At the HISS level, N on O's site in amorphous InGaZnO4 of low density (5.24 g/cm³) (at an O site originally bonded to Ga at 1.91 Å, Zn at 1.95 Å, In at 2.17 Å) (remark: a learned potential made the glass; not checked against measurements, and a related check on crystals missed; a single hole may be bound too weakly; one site in one model) shows a donor level (+/0) below Ec of 2.38 eV, an acceptor level (0/-) below Ec of 1.35 eV, a donor level (+/0) above Ev of 1.17 eV and an acceptor level (0/-) above Ev of 2.20 eV.